DFT results

Crystal  Symmetry  Functional  Result
C1 Ru2  #58  r²SCAN  volume 11.3 Å³ per atom
Au2 Cl2 Cs1 F4 Rb1  #8  PET-MAD-S 1.6 (machine-learned potential)  bulk modulus 14 GPa